CrPd5Au2 [I4/mmm] by r²SCAN -> magnitude of the spin contribution to the chromium magnetic moment in the presence of SOC 3.63 μ_B, total spin magnetic moment with spin-orbit coupling 4.22 μB per formula unit
NASICON-type Na4Zr2Ge3O12 by r²SCAN -> linear pressure coefficient of Eg 34.2 meV/GPa, calculated dE_g/d ln V -3.07 eV, calculated rate of change of the minimum vertical gap with the natural logarithm of volume -3.07 eV, bulk modulus of elasticity 89.8 GPa
YMg4Rh5 [P4/mmm] by r²SCAN -> shortest Mg–Rh bond length 2.68 angstrom, shortest Y–Rh bond length 2.86 angstrom
Nd2Zn17 [R-3m] by r²SCAN -> Nd 5d PDOS at EF (states/eV/Nd atom) 0.64, Zn 3d PDOS at EF (states/eV/Zn atom) 0.005
KSr2Nb3O9 [P-3m1] by r²SCAN -> Drude plasma energy ħΩ_p 3.91 eV, rms band velocity at the Fermi level 6.18 ×10⁵ m/s, ρλ 20.4 ×10⁻¹⁶ Ω m², minimum unscreened plasma frequency 3.80 eV, maximum plasma frequency 3.96 eV, figure of merit ρλ along the optimal transport axis 20.0 ×10⁻¹⁶ Ω m²
MgFeAl6Si2O12(BO3)2 [Pmc2_1] by r²SCAN+U -> average atomic basin volume of magnesium from Bader analysis 5.0 Å^3, average atomic basin volume of iron from Bader analysis 11.5 Å^3, average atomic basin volume of aluminum from Bader analysis 3.3 Å^3, average atomic basin volume of silicon from Bader analysis 2.8 Å^3, average atomic basin volume of boron from Bader analysis 1.6 Å^3, average atomic basin volume of oxygen from Bader analysis 15.1 Å^3
CaPt2Si [P6222] by r²SCAN -> DOS at EF with SOC 0.37 per eV per atom, SOC-corrected cohesive energy 5.30 eV/atom
La3PdGa10 [Pmmm] by r²SCAN -> formation energy -0.70 eV/atom
FrRbVSe3 [C2/m] by r²SCAN+rVV10 -> net magnetization 0.00 μ_B/atom
NpTi2O6 [C2/m] by r²SCAN+U -> magnitude of the spin contribution to the neptunium magnetic moment in the presence of SOC 2.50 μ_B, total spin magnetic moment with spin-orbit coupling 2.88 μB per formula unit
CrSn2F6 [C2/c] by r²SCAN+U+rVV10 shifted to the HSE06 gap -> refractive index n along [010] at λ = 589 nm 1.85, refractive index along the a axis at 589 nm 1.89, refractive index n for 589 nm light polarised normal to (001) 1.91
TaCuZnGa [Pmmm] by r²SCAN -> volume per atom 14.4 Å³/atom
K3Au3Bi2 [R-3m] by HSE06 -> calculated band-gap energy 1.20 eV
TaCoNi2 [Pmmn] by r²SCAN -> Ta 5d PDOS at EF (states/eV/Ta atom) 0.28, Co 3d PDOS at EF (states/eV/Co atom) 0.50, Ni 3d PDOS at EF (states/eV/Ni atom) 0.28
BaHoFe2O5 [Pmma] by r²SCAN+U -> mh* along a 3.1 m0, hole effective mass along the c axis 35 m0
MnAuAsO [P4/nmm] by r²SCAN+SOC -> magnetocrystalline anisotropy constant -0.83 MJ/m³, magnetic anisotropy energy (MAE) -0.39 meV per magnetic atom
Ir3B2 [Imma] by r²SCAN -> elastic shear modulus 109 GPa, Young's modulus (Y) 293 GPa, transverse contraction ratio 0.34, calculated density 17 g/cm^3, bulk modulus of elasticity 315 GPa, elastic anisotropy index Aᵁ 2.8
Sc3Zr2Si3 [P63/mcm] by r²SCAN -> calculated density 4.24 g/cm^3
Sr4GaAl [P4/mmm] by r²SCAN -> L* (CIELAB colour) 80, color coordinate a* 2, yellowness (b*) 14, chroma C* 14
Gd3Al2 [P4_2/mnm] by r²SCAN -> electric field gradient Vzz at Al 0.55 ×10²¹ V/m², EFG asymmetry (Al) 0.54, Al quadrupolar coupling constant CQ (absolute value) 1.96 MHz, highest Al NQR frequency 0.559 MHz
ZrGa2Al [P4/mmm] by r²SCAN -> wavelength of the dip in R(λ) 540 nm, reflectance at the dip 49 %
YbGa4 [C2/m] by r²SCAN -> Ga 4p electron count per atom (filled states) 2.1, barycentre of the filled part of the Ga 4p band referenced to the Fermi energy -4.06 eV
CsRuInH6 [P312] by r²SCAN -> elastic shear modulus 9.3 GPa, Young's modulus (Y) 25.8 GPa, transverse contraction ratio 0.39, calculated density 4.50 g/cm^3, bulk modulus of elasticity 37.3 GPa, elastic anisotropy index Aᵁ 37
HfNbCoSi2 [C2/m] by r²SCAN -> Si 3p electron count per atom (filled states) 2.9, barycentre of the filled part of the Si 3p band referenced to the Fermi energy -4.00 eV